Relaxed structures from a DFT study of the gas-phase ligand exchange Co(CH2CHCH2)(CO)3 + Al(C2H5)3 → Co(C2H5)(CO)3 + Al(CH2CHCH2)(C2H5)2

They can include metastable forms and fragments. Learned potentials proposed many of the starting structures.

The reactants' complex (1 Al, 12 C, 1 Co, 20 H and 3 O atoms, singlet), relaxed in ωB97X-D3(BJ):
37
pbc="F F F"
Co -0.318 0.859 1.701
C 0.002 2.841 1.196
H -0.263 3.439 2.072
H 0.936 3.131 0.707
C -1.014 2.24 0.419
H -0.852 2.028 -0.639
C -2.119 1.698 1.112
H -2.836 1.089 0.557
H -2.522 2.217 1.986
C -1.024 -0.786 1.717
O -1.53 -1.793 1.872
C -0.474 1.221 3.503
O -0.557 1.44 4.615
C 1.442 0.56 1.535
O 2.578 0.486 1.515
Al 0.099 -0.389 -0.844
C 1.406 0.873 -1.651
H 0.936 1.242 -2.585
H 1.583 1.783 -1.051
C 2.755 0.219 -1.989
H 3.439 0.898 -2.527
H 2.625 -0.676 -2.621
H 3.281 -0.115 -1.08
C -1.69 -0.37 -1.698
H -1.417 -0.682 -2.729
H -2.095 0.649 -1.833
C -2.791 -1.31 -1.188
H -3.193 -0.989 -0.212
H -3.651 -1.374 -1.876
H -2.415 -2.336 -1.043
C 0.722 -2.229 -0.457
H -0.168 -2.858 -0.276
H 1.094 -2.559 -1.449
C 1.792 -2.548 0.594
H 2.048 -3.621 0.625
H 2.729 -2 0.408
H 1.463 -2.279 1.614

An intermediate (1 Al, 12 C, 1 Co, 20 H and 3 O atoms, singlet), relaxed in ωB97X-D3(BJ):
37
pbc="F F F"
Co -0.152 0.407 2.247
C -2.055 -0.112 1.777
H -2.119 -1.21 1.828
H -2.747 0.325 2.512
C -2.39 0.376 0.426
H -2.596 1.451 0.332
C -2.428 -0.356 -0.715
H -2.721 0.099 -1.665
H -2.311 -1.445 -0.692
C -0.486 -0.397 3.829
O -0.802 -0.795 4.85
C -0.612 2.101 1.972
O -0.975 3.185 1.974
C 1.559 0.849 2.641
O 2.627 1.134 2.904
Al -0.113 0.087 -0.881
C 0.243 2.013 -1.123
H 0.08 2.197 -2.202
H -0.46 2.688 -0.61
C 1.688 2.403 -0.769
H 1.928 3.449 -1.026
H 2.422 1.769 -1.296
H 1.89 2.287 0.309
C 0.629 -1.134 0.515
H 0.073 -2.048 0.229
H 0.516 -1.214 1.626
C 2.124 -1.324 0.194
H 2.716 -0.431 0.452
H 2.574 -2.18 0.724
H 2.279 -1.497 -0.884
C 0.025 -0.867 -2.615
H -0.684 -0.398 -3.324
H 1.024 -0.608 -3.021
C -0.15 -2.389 -2.632
H -0.041 -2.827 -3.639
H -1.145 -2.694 -2.263
H 0.59 -2.892 -1.986

The reactants' complex (1 Al, 12 C, 1 Co, 20 H and 3 O atoms, singlet), relaxed in ωB97X-D3(BJ):
37
pbc="F F F"
Co -0.523 0.876 1.648
C -0.545 2.855 1.04
H -0.946 3.441 1.872
H 0.339 3.284 0.56
C -1.408 2.041 0.272
H -1.173 1.809 -0.768
C -2.422 1.344 0.966
H -2.997 0.586 0.429
H -2.944 1.826 1.797
C -0.925 -0.865 1.742
O -1.249 -1.938 1.942
C -0.804 1.299 3.422
O -0.964 1.56 4.516
C 1.267 0.888 1.541
O 2.398 1.014 1.551
Al 0.195 -0.405 -0.814
C 1.285 1.029 -1.655
H 0.779 1.282 -2.607
H 1.299 1.976 -1.086
C 2.73 0.595 -1.95
H 3.302 1.357 -2.506
H 2.761 -0.332 -2.548
H 3.287 0.386 -1.022
C -1.539 -0.748 -1.713
H -1.181 -1.046 -2.722
H -2.118 0.174 -1.904
C -2.466 -1.851 -1.186
H -2.946 -1.571 -0.233
H -3.282 -2.096 -1.889
H -1.916 -2.786 -0.991
C 1.118 -2.083 -0.309
H 0.347 -2.848 -0.105
H 1.565 -2.398 -1.275
C 2.2 -2.151 0.774
H 2.642 -3.158 0.868
H 3.029 -1.454 0.572
H 1.803 -1.892 1.771

The products' complex (1 Al, 12 C, 1 Co, 20 H and 3 O atoms, singlet), relaxed in ωB97X-D3(BJ):
37
pbc="F F F"
Co 0.462 -1.889 0.079
C -0.844 0.806 -1.904
H -1.846 0.742 -1.47
H -0.513 1.781 -2.271
C -0.13 -0.323 -2.208
H 0.829 -0.164 -2.721
C -0.411 -1.694 -1.802
H 0.05 -2.42 -2.485
H -1.479 -1.901 -1.681
C 0.022 -3.664 0.267
O -0.327 -4.737 0.407
C 1.142 -1.362 1.62
O 1.597 -1.048 2.622
C 2.043 -2.017 -0.77
O 3.02 -2.109 -1.349
Al 0.505 0.567 -0.089
C -1.406 -1.486 0.797
H -1.724 -0.476 0.493
H -2.07 -2.171 0.249
C -1.659 -1.663 2.293
H -2.732 -1.544 2.528
H -1.116 -0.929 2.906
H -1.36 -2.665 2.642
C 2.271 1.28 -0.603
H 2.809 0.654 -1.335
H 2.897 1.258 0.31
C 2.19 2.725 -1.122
H 1.639 3.38 -0.425
H 3.181 3.184 -1.278
H 1.662 2.779 -2.09
C -0.419 1.665 1.27
H -0.54 1.073 2.193
H 0.327 2.441 1.527
C -1.748 2.345 0.922
H -2.122 2.982 1.742
H -1.657 2.989 0.031
H -2.542 1.61 0.706
